First-principles data

DD-r2SCANH run on sodium indium sulfide Na5InS4 in P2_1/m, neutral sodium-site vacancy (VNa) (site 3 of 4), 40-atom cell finished: calculated largest spacing between adjacent energy levels near the Fermi level = 3.260 eV, max. atomic spin moment m_s = 0.071 μ_B
mBEEF run on InTeS in Cmcm finished: DOS near E_F (about ±0.2 eV) = 0.133 states/eV per atom
LAK run on AlZnSbTe(11-20) in R3m, 8.7 Å film finished: calculated min. direct gap = 2.057 eV
r²SCAN run on SrBa3PBr5 in Imm2 (remark: doubtful) finished: hole eff. mass (directional harmonic avg.) = 5.720 m_0
PBEsol run on gurimite (V2Ba3O8) finished: calculated largest spacing between adjacent energy levels near the Fermi level = 3.743 eV, calculated HOMO-LUMO gap = 3.743 eV; vs expt.: optical gap = 4.0 eV (rhombohedral, fundamental absorption boundary, optical absorption)
vdW-DF3-opt1 run on Sr-Rh-Cu-Ga compound Sr2Rh3CuGa4 in P-4m2, neutral hydrogen at an interstitial site (H_i), 30-atom cell finished: DOS near E_F (about ±0.4 eV) = 0.511 states/eV per atom
PET-OMat-S (machine-learned potential) run on gold bismuth telluride AuBi2Te in R-3m, (11-20)-oriented surface, 6.3 Å film finished: E_surf = 0.30 J m-2
PBEsol run on Zr4AsN2S in P-6m2, (11-20) surface, 8.4 Å film finished: DOS near E_F (about ±0.2 eV) = 0.480 states/eV per atom
PBEsol run on cesium sodium copper sulfide CsNa2CuS2 in I4/mmm, (100)-oriented surface, 7.4 Å film (remark: doubtful: the cells may differ in a second way, such as a distortion that only some of them made, so their differences needn't come from the stated change) finished: E_surf = 0.36 J m-2
r²SCAN run on Au5Ag2 in P-1, neutral Au-on-Ag antisite, 28-atom cell finished: average outward movement of the atoms coordinating the defect site = 0.004 Å, maximum host-atom displacement Δr_max = 0.012 Å
HSE06 run on PdAl in P213, Cu substituting for Pd, 1 in 16 (remark: doubtful) finished: substitution energy = 1.36 eV
r2SCANh run on ZrHf3S5Te3 in Pm, neutral tellurium-site vacancy (VTe) (next to 1 Hf and 2 Zr), 24-atom cell (remark: doubtful: a hybrid seldom loses a moment, so this one has probably kept a false state from its start) finished: calculated HOMO-LUMO gap = 0.000 eV, total magnetic moment per cell = 0.000 μ_B, max. atomic spin moment m_s = 0.059 μ_B
optB88-vdW run on calcium tungsten oxide CaWO4 in C2/c, magnesium dopant on a calcium site (MgCa), 1 in 4 (remark: doubtful: it includes the strain energy of another functional's geometry) finished: substitution energy = 2.20 eV
MS-B86bl run on L21 SnNi2Hf finished: DOS near E_F (about ±0.4 eV) = 0.503 states/eV per atom
TASK run on Sr-Pt-Al compound SrPtAl2 in R-3m, neutral boron at an interstitial site (B_i), 32-atom cell finished: DOS near E_F (about ±0.4 eV) = 0.344 states/eV per atom
r²SCAN run on titanium vanadium oxide TiVO4 in I4_1md, (100)-oriented surface, 9.7 Å film finished: work function = 5.57 eV
PBEsol run on Mg-Ir-Cu-In compound Mg3Ir2CuIn3 in P-62m, (10-10)-oriented surface, 6.6 Å film finished: E_surf = 1.40 J m-2
HSE12s run on Mg-Yb-Ga compound MgYbGa4 in P-6m2, (11-20)-oriented surface, 6.5 Å film finished: DOS near E_F (about ±0.2 eV) = 0.296 states/eV per atom
r2SCAN+rVV10 run on TlAsTe2 in R3m finished: hole eff. mass (directional harmonic avg.) = 0.364 m_0
r²SCAN run on barium iridium oxide BaIrO2 in Cmcm finished: DOS near E_F (about ±0.4 eV) = 0.325 states/eV per atom
HSE06 run on zinc gallium tin oxide ZnGa2SnO6 in P-3m1, neutral tin on the zinc site (SnZn), 40-atom cell, from the pure elements (remark: doubtful: it includes the strain energy of another functional's geometry) finished: formation enthalpy = 0.51 eV
r²SCAN run on HfAg2RbCsSe4 in P2, neutral cesium-site vacancy (VCs), 36-atom cell finished: average outward movement of the atoms coordinating the defect site = -0.068 Å, maximum host-atom displacement Δr_max = 0.450 Å
PET-OMat-S (machine-learned potential) run on Mo-Ni compound MoNi3 in P6_3/mmc, neutral molybdenum on the nickel site (MoNi), 24-atom cell, Ni-rich finished: formation enthalpy = 0.24 eV
r2SCAN+rVV10 run on CrAlSe3 in P21/m finished: magnetic moment = 0.60 μB/atom
HSE12s run on Ba4PI5(100) in C2/m, 10.1 Å film finished: calculated min. direct gap = 2.493 eV
PET-OMat-S (machine-learned potential) run on Nb-V-Ru compound Nb4VRu in P4/mmm finished: mean atomic volume = 16.8 Å³ per atom
SOGGA11 run on Sr9Al8SnSi18 in P1, middle pair finished: DOS near E_F (about ±0.4 eV) = 0.220 states/eV per atom
vdW-DF-cx run on Pt-Cu-Al compound Pt2CuAl2 in P4/mbm, neutral aluminum-site vacancy (VAl), 30-atom cell finished: DOS near E_F (about ±0.4 eV) = 0.263 states/eV per atom
MACE-MPA-0 (machine-learned potential) run on Ni-Au compound NiAu3 in C2/m, palladium dopant on a nickel site (PdNi), 1 in 8 finished: substitution energy = -0.63 eV
PBEsol run on Zr-Ni compound ZrNi12 in C2/m, copper dopant on a nickel site (CuNi) (12-fold site), 1 in 24 (remark: doubtful: it relaxed to a cell whose proportions differ from the given one's by over 8%) finished: substitution energy = 0.13 eV
SOGGA run on rubidium copper vanadium sulfide Rb2CuVS4 in Fddd, molybdenum dopant on a vanadium site (Mo_V), 1 in 4 finished: calculated largest spacing between adjacent energy levels near the Fermi level = 1.032 eV, calculated HOMO-LUMO gap = 0.000 eV
PBEsol run on Fe8Zr2Si3Ge in Amm2 finished: ΔE_mix vs. P42/mnm ZrFe4Si2 and P42/mnm ZrFe4Ge2 = 0.445 meV atom⁻¹, isotropic Poisson ratio (VRH) = 0.296, aggregate compressional wave velocity V_P = 6.796 km/s, polycrystalline shear wave velocity = 3.656 km/s, θ_D^el = 524.8 K